{"formula": "monoclinic HfO2", "sg": "P21/c", "case": "Cu on Hf's site, net spin 2 μB at charge -1 and 1 μB at charge -2, in a metastable form at charge -1", "xc": "DD-r2SCAN", "remark": "such barriers missed their lab check, and real ones can be far lower", "Marcus capture barrier (electron capture at charge -1) [eV]": 2.12}
{"formula": "a-InGaZnO₄ model prepared by cooling at 270 K/ps", "case": "O atom (bonded to 2 In, 1 Ga and 1 Zn; 2.88 Å from the defect) at an O vacancy holding one H (charge -1; as H on metal; the missing O was bonded to 2 In and 2 Zn; nearest metals Zn at 1.8 Å, In at 2.1 Å, Zn at 2.1 Å, In at 2.4 Å and Ga at 3.3 Å)", "xc": "r2SCAN", "remark": "not checked against measurements; a learned potential made the glass; it may ionize in a larger cell; metals trap two of the electrons, and in HSE06 such forms are almost never as stable as charge +1; without the cell's charged background, about 0.2 eV higher per unit of positive charge; with the core hole its sign may differ", "initial-state O 1s binding-energy shift (relative to its element's mean in the defect-free film) [eV]": 0.07, "initial-state O 1s binding-energy shift (relative to the same atom without the defect) [eV]": -0.01}